| compound | theory | E − E_start [eV] |
|---|---|---|
| Si: silicon with 1 Cu and 1 Li added, in charge state +1, structure d0e932 | DFT (r2SCAN) | -3.02 |